{"formula": "tungsten titanium oxide (WTiO4)", "sg": "P21, no. 4", "xc": "r2SCAN meta-GGA", "ΔEf [eV per atom]": -2.6}
{"formula": "SrMgZnSb2O8", "sg": "P3, no. 143", "xc": "HSE06 hybrid DFT", "ΔEf [eV per atom]": -1.8}
{"formula": "intermetallic Mg2Pt3Pd8", "sg": "P-1, no. 2", "xc": "PET-MAD-S 1.6 (machine-learned potential)", "ΔEf [eV per atom]": -0.3}
{"formula": "intermetallic SrCd6Zn2Ag2", "sg": "Amm2, no. 38", "xc": "HSE06 hybrid DFT", "ΔEf [eV per atom]": -0.1}